First-principles data

At the rev-vdW-DF2 level, Zr(CH3C(CH2)CH3)Cl3 adsorbed on Al-terminated D023-ZrAl3(110) (remark: this method missed its lab check) shows a formation energy (against Zr(s), CH4(g), HCl(g) and H2(g)) of -3.70 eV.

According to optB88-vdW//rev-vdW-DF2, CHNH2 adsorbed on Al/Cu-terminated η2-CuAl(001) (axes b < c < a) (remark: the same calculation in rev-vdW-DF2 missed its lab check) has a formation energy (against CH4(g), NH3(g) and H2(g)) of 0.73 eV.

According to rev-vdW-DF2, SiH3SiHSiH3 on the Si-terminated (111) facet of TiSi2 (C54 structure) after preadsorption of 10.3 CH3 per nm² (supercell area of 1.36 nm²) (remark: this method missed its lab check on clean surfaces; the surface itself rearranges; the layer has a lower arrangement that the search missed; may include a further rebuilding of the surface) has a formation energy (against SiH4(g) and H2(g)) of 0.97 eV.

According to HISS, Sb on Si's site near the interface of SiO2 on Si0.75Ge0.25(001) strained to Si (1.7 Å into the amorphous SiO2 from interface 1, at a site bonded to 4 O, Fermi level at the VBM of Si0.75Ge0.25, against rhombohedral Sb and Si) (remark: one site in one model; includes a wider rearrangement of the stack; not checked against measurements) has a formation energy (charge +1) of 5.21 eV and a formation energy (charge 0) of 5.44 eV.

At the r2SCAN+rVV10//rev-vdW-DF2 level, Ru(chd)(CO) adsorbed on Al/Ru-terminated RuAl(110) (chd: 1,3-cyclohexadiene) (remark: the same calculation in rev-vdW-DF2 missed its lab check; the slab's lower magnetic state isn't used) shows a formation energy (against Ru(s), CH4(g), H2O(g) and H2(g)) of 7.00 eV.

At the optB88-vdW//rev-vdW-DF2 level, CH3O adsorbed on the (10-15) surface of ruthenium precovered with 2.2 tmm per nm² (1.35 nm² cell, tmm: trimethylenemethane) (remark: the same calculation in rev-vdW-DF2 missed its lab check on clean surfaces; the layer rearranges into a lower form than its reference; the search may have missed a lower arrangement of the layer) shows a formation energy (against CH4(g), H2O(g) and H2(g)) of 0.04 eV and a change in adsorption energy from the clean surface (positive if weaker) of 0.15 eV.

According to HISS, H_i in the interfacial region of SiO2 on Ge(001) (2.4 Å into the amorphous SiO2 from interface 2, bonded to 1 O at charge +1, bonded to 1 H at charge -1, Fermi level at the VBM of Ge, against H2 molecules) (remark: one site in one model; the defect moves or rebonds away from this site; not checked against measurements) has a formation energy (charge 0) of 0.91 eV and a formation energy (charge -1) of 1.03 eV.

At the HISS level, O_i near the a-ZrO2/a-SiO2 interface (within amorphous ZrO2, 0.8 Å off interface 1, attached to 2 O in charge state q = +2, to 3 Zr in charge state q = -2, electron chemical potential at the VBM of a-ZrO2, O2 molecules as reference) (remark: one site in one model; the defect moves or rebonds away from this site; not checked against measurements) shows a formation energy (charge 0) of 1.06 eV.

According to r2SCAN meta-GGA, In_Al near the a-Al2O3/a-In3GaZn2O8 interface (0.3 Å into the amorphous Al2O3 from interface 1, at a site bonded to 4 O, Fermi level at the VBM of amorphous In3GaZn2O8, against tetragonal In and fcc Al) (remark: one site in one model; a charge may be bound only by the small cell; not checked against measurements) has a formation energy (charge +1) of 4.41 eV.

At the rev-vdW-DF2 level, Al(Me-amd) adsorbed on Al-terminated Ni2Al3(10-11) (Me-amd: N,N'-dimethylacetamidinate) (remark: this method missed its lab check) shows a formation energy (against Al(s), CH4(g), NH3(g) and H2(g)) of 2.21 eV.

According to rev-vdW-DF2, Cu(P(CH3)3)Cp adsorbed on Al-terminated θ-CuAl2(001) precovered with 21.9 Cu per nm² (1.83 nm² cell) (remark: this method missed its lab check on clean surfaces; the layer has a lower arrangement that the search missed; the layer is metastable) has a formation energy (against Cu(P(CH3)3)Cp(g)) of -2.63 eV and a change in adsorption energy from the clean surface (positive if weaker) of -0.86 eV.

At the HISS level, O_i in the interfacial region of Al2O3 on Si(001) (0.6 Å into the Si from interface 2, the lower (001) face of Si against Al2O3, bonded to 2 Si at charge 0, bonded to 2 Al at charge -2, Fermi level at the VBM of Si, against O2 molecules) (remark: one site in one model; not converged with the cell's size; its depth differs with its charge; not checked against measurements) shows a formation energy (charge -2) of -0.69 eV.

According to optB88-vdW//rev-vdW-DF2, HCOO adsorbed on Mo(110) precovered with 3.6 PF3 per nm² (1.12 nm² cell) (remark: the same calculation in rev-vdW-DF2 missed its lab check on clean surfaces) has a formation energy (against H2O(g), CH4(g) and H2(g)) of -0.40 eV and a change in adsorption energy from the clean surface (positive if weaker) of -0.14 eV.

According to r2SCAN meta-GGA, a-In-Ga-O (In:Ga = 1:2) containing an O_i defect (where the defect of charge 0 is a peroxide species, first O coordinated to Ga at 1.93 Å and In at 2.58 Å, second to In at 2.09 and 2.22 Å, EF at the bottom of the conduction band, with respect to 1/2 O2) (remark: a learned potential made the glass; not checked against measurements, and a related check on crystals missed; one site in one model) has a formation energy (charge -2) of -1.24 eV.

At the DD-PBE0 level, a substitutional fluorine impurity (F_O) in an amorphous oxide of Ga and Zn in the atomic ratio 1:1 (for EF at the conduction band minimum and ½F2 and ½O2 reservoirs, at the oxygen site formerly bound to gallium at 1.92 and 1.96 Å and zinc at 2.00 and 2.21 Å) (remark: a learned potential made the glass; not checked against measurements; one site in one model) shows a formation energy (charge -1) of -0.09 eV.

At the r2SCAN meta-GGA level, O_i in the interfacial region of Al2O3 on Ge(001) (0.5 Å into the Ge from interface 2, the lower (001) face of Ge against Al2O3, bonded to 3 Ge at charge 0, bonded to 1 Al + 2 Ge at charge -2, Fermi level at the VBM of Ge, against O2 molecules) (remark: one site in one model; not converged with the cell's size; not checked against measurements) shows a formation energy (charge 0) of -2.00 eV.

According to r2SCAN meta-GGA, O_i near the a-Al2O3/a-InGaZn4O7 interface (in a-Al2O3 0.1 Å from interface 1, bound to 2 O at charge +2, to 2 Al + 3 Zn at charge -2, Fermi energy at the a-InGaZn4O7 valence-band edge, against the isolated O2 molecule) (remark: one site in one model; includes a wider rearrangement of the stack; the defect moves or rebonds away from this site; not converged with the cell's size; not checked against measurements) has a formation energy (charge -2) of 1.98 eV.

According to r2SCAN+rVV10//rev-vdW-DF2, Rh(100) with adsorbed cyclo-CCH(O)CH2CH2CCHCH2CH2 (remark: the same calculation in rev-vdW-DF2 missed its lab check; some starts fell apart, so it may be short-lived) has a formation energy (against H2O(g), CH4(g) and H2(g)) of 7.05 eV.

At the r2SCAN meta-GGA level, interstitial O near the interface of SiO2 on Si(110) (4.8 Å into the amorphous SiO2 from interface 1, bonded to 2 Si at charge 0, bonded to 2 Si at charge -2, Fermi level at the VBM of Si, against O2 molecules) (remark: one site in one model; the defect moves or rebonds away from this site; its depth differs with its charge; not checked against measurements) shows a formation energy (charge -1) of 1.55 eV.

At the r2SCAN meta-GGA level, Ge on Si's site near the interface of pseudomorphic Si0.75Ge0.25 on Si(001) (3.4 Å into the Si from interface 1, at a site bonded to 4 Si, Fermi level at the VBM of Si0.75Ge0.25, against Ge and Si) (remark: one site in one model; not checked against measurements) shows a formation energy (charge 0) of 0.03 eV.

According to HISS, O-site vacancy in 5:1 In:Sc amorphous oxide (cation atomic ratio) (mean over sites, EF = E_CBM, vs. ½O2) (remark: a learned potential made the glass; not checked against measurements; at some sites another trap is over 1 eV lower) has a formation energy (charge 0) of 4.08 eV.

At the r2SCAN meta-GGA level, a P vacancy near the interface of pseudomorphic In0.5Ga0.5P on GaAs(001) (3.5 Å into the In0.5Ga0.5P from interface 1, at a site bonded to 2 Ga + 2 In, Fermi level at the VBM of GaAs, against black P) (remark: one site in one model; not checked against measurements) shows a formation energy (charge +1) of 2.37 eV, a formation energy (charge 0) of 2.92 eV and a formation energy (charge -1) of 3.55 eV.

At the r2SCAN meta-GGA level, a single germanium vacancy near the boundary between SiO2 and (001) Si0.5Ge0.5 pseudomorphically strained to silicon (interface 2, 6.2 Å on the Si0.5Ge0.5 side, 2 Ge + 2 Si coordination at the site, EF = EV of Si0.5Ge0.5, vs. Ge) (remark: one site in one model; a nearby site is lower; a lower state of another sort isn't counted; not checked against measurements) shows a formation energy (charge -3) of 4.42 eV.

At the optB88-vdW//rev-vdW-DF2 level, CH3C(CH2)NH adsorbed on Hf/N-terminated HfN(100) (remark: the same calculation in rev-vdW-DF2 missed its lab check) shows a formation energy (against CH4(g), NH3(g) and H2(g)) of 1.07 eV.

At the r2SCAN meta-GGA level, interstitial Zn near the interface of amorphous HfO2 on amorphous InGaZn4O7 (5.9 Å into the amorphous HfO2 from interface 1, bonded to 5 O at charge +2, Fermi level at the VBM of amorphous InGaZn4O7, against hcp Zn) (remark: one site in one model; includes a wider rearrangement of the stack; not converged with the cell's size; not checked against measurements) shows a formation energy (charge +2) of -3.25 eV.

According to HISS, Cu_Ga near the a-Al2O3/a-InGa3Zn2O8 interface (0.4 Å into the amorphous InGa3Zn2O8 from interface 1, at a site bonded to 4 O, Fermi level at the VBM of amorphous InGa3Zn2O8, against fcc Cu and α-Ga) (remark: one site in one model; includes a wider rearrangement of the stack; a hybrid's energy for a metal is a doubtful reference; not checked against measurements) has a formation energy (charge +1) of 3.31 eV.

According to optB88-vdW//rev-vdW-DF2, NiCl adsorbed on Ni/Si-terminated NiSi(111) precovered with 6.9 Cl per nm² (1.16 nm² cell) (remark: the same calculation in rev-vdW-DF2 missed its lab check on clean surfaces; the layer rearranges into a higher form than its reference, and a lower one may exist) has a formation energy (against Ni(s), HCl(g) and H2(g)) of -0.85 eV and a change in adsorption energy from the clean surface (positive if weaker) of 1.06 eV.

At the HSE06 hybrid DFT level, interstitial C atom in the vicinity of the SiO2/Si3N4 interface (1.3 Å into the amorphous SiO2 from interface 2, bonded to 1 N + 1 O + 1 Si at charge +2, bonded to 1 O + 2 Si at charge -2, Fermi level at the VBM of amorphous Si3N4, against graphite) (remark: one site in one model; the defect moves or rebonds away from this site; not checked against measurements) shows a formation energy (charge 0) of 2.66 eV.

According to HSE06 (relaxed in HSE06), F on O's site in amorphous In-Ga-Zn oxide (In:Ga:Zn = 1:1:2) (at an O site originally bonded to Ga at 1.79 Å, Ga at 1.85 Å, Zn at 1.94 Å, Fermi level at the conduction band minimum, against ½F2 and ½O2) (remark: a learned potential made the glass; not checked against measurements; one site in one model; it settled at another place or with other bonds) has a formation energy (charge +1) of -0.49 eV.

At the HSE06 hybrid DFT level, oxygen vacancy near the interface of (0001)-oriented GaN with Al2SiO5 (2.6 Å into amorphous Al2SiO5 from interface 1 (Ga face, (0001), of GaN), site bonded to 2 Si, EF at the GaN VBM, relative to O2 molecules) (remark: one site in one model; includes a wider rearrangement of the stack; not converged with the cell's size; a lower structure may be missing; not checked against measurements) shows a formation energy (charge +2) of 0.72 eV.

At the optB88-vdW//rev-vdW-DF2 level, SiBr2CH3 adsorbed on the ScSi (010) face terminated by scandium and silicon (c axis shortest, b axis longest) (remark: the same calculation in rev-vdW-DF2 missed its lab check; some starts fell apart, so it may be short-lived) shows a formation energy (against CH4(g), SiH4(g), HBr(g) and H2(g)) of -3.39 eV.

At the r2SCAN meta-GGA level, interstitial O near the interface of Al2O3 on 4H-SiC(0001) (0.4 Å into the amorphous Al2O3 from interface 2, the C face, (000-1), of 4H-SiC against Al2O3, bonded to 3 Si at charge +2, bonded to 2 Al + 1 C at charge -2, Fermi level at the VBM of 4H-SiC, against O2 molecules) (remark: one site in one model; includes a wider rearrangement of the stack; the defect moves or rebonds away from this site; not checked against measurements) shows a formation energy (charge -2) of -0.97 eV.